DFT results

[MS1] tetragonal Ga2In2AsSb3 (P-4m2): ΔEf = -0.2 eV/atom
[r²SCAN+rVV10+SOC] orthorhombic CoGe (Pnma), (010)-plane biaxial strain: -2%: V/N = 13 Å³/atom
[PBEsol+U] rhombohedral FeCrF6 (R-3) (remark: not the ground state; doubtful): electron band mass = 4.10 m₀
[HSE06] LaYCd2 (Fm-3m): computed Eg = 0.0 eV